Computed values

monoclinic hafnium oxide, Zr replacing Hf, total magnetic moment 0 μB for q = 0 and 1 μB for q = -1
functional: HSE06 + one-dimensional multiphonon theory
remark: from an extrapolated curve; near or past the s-wave limit, so it only shows fast capture; such values missed their lab check badly, and real capture can be far faster
direct multiphonon electron capture cross-section at 300 K, charge state 0: 1.2e-15 cm²
direct multiphonon electron capture cross-section at 150 K, charge state 0: 3.3e-16 cm²
direct multiphonon electron capture cross-section at 450 K, charge state 0: 2.7e-15 cm²
nonradiative electron capture coefficient at 300 K, direct multiphonon emission, for a center initially in charge state 0: 1.1e-08 cm³/s
apparent activation energy for thermally activated electron capture, from σ_n(T) near 300 K, capture at charge 0: 0.06 eV

near-interfacial V_O in an amorphous ZrO₂/Al₂O₃ bilayer, both layers amorphous, interface 1, depth 5.7 Å into a-ZrO₂, 3 zirconium neighbors
functional: HISS
remark: one site in one model; a lower structure may be missing; the same calculation in HSE06 missed its lab check
ε(+2/+1) − E_VBM, a-ZrO₂: 4.77 eV

amorphous In-Ga-Zn-O (In:Ga:Zn = 2:1:3), O atom (bonded to 2 In, 1 Ga and 1 Zn; to 3 In and 1 Ga without the defect; 2.75 Å from the defect) at interstitial H (charge -1; as a hydroxyl; nearest metals Zn at 2.4 Å, Ga at 2.5 Å, In at 2.7 Å, In at 2.7 Å and In at 2.7 Å)
functional: r2SCAN
remark: not checked against measurements; a learned potential made the glass; metals trap two of the electrons, and in HSE06 such forms are almost never as stable as charge +1; includes a lasting rearrangement of the glass; without the cell's charged background, about 0.2 eV higher per unit of positive charge; with the core hole its sign may differ
initial-state O 1s core-level binding energy shift relative to the O average in the defect-free film: -0.53 eV
change in the atom's initial-state O 1s binding energy on introducing the defect: -0.31 eV

Na₃Cu₄S₄ (Pbam), after r2SCAN structural relaxation, unit cell with c < a < b
functional: r2SCAN + Boltzmann transport with a constant relaxation time
remark: this method missed its lab check on Hall coefficients for a constant mean free path; the mean Hall coefficient's sign depends on the scattering that is assumed; so anisotropic that a polycrystal's value can lie far from the mean; numerically unsure, as it hardly conducts in one direction
ordinary Hall effect (OHE) coefficient in a weak a-axis magnetic field at 295 K (negative for electrons): -1.61 ×10⁻¹⁰ m³/C
ordinary R_H at 295 K (H ∥ b, low-field limit, negative if electron-like): -6.67 ×10⁻¹⁰ m³/C
low-field ordinary Hall coeff. (295 K, B ∥ c, n-type negative): 35.3 ×10⁻¹⁰ m³/C
direction-averaged ordinary low-field Hall coefficient R_H at 295 K (negative for electrons): 8.99 ×10⁻¹⁰ m³/C